Computed values

| crystal | system | method | remark | titanium 2p3/2 electron binding energy below the Fermi level after calibration against a single experimental peak [eV] |
|---|---|---|---|---|
| pristine TiN(100) | surface Ti atom (bonded to 5 N, and to N of the adsorbate; 0.1 Å below the adsorbate-free surface's top heavy atom) beside intact adsorbed aniline, coverage 0.86 per nm² | r2SCAN ΔSCF on r2SCAN+rVV10 geometries | its lab check passed, but had no case like this; its calibration, in a metal, may not carry over | 454.83 |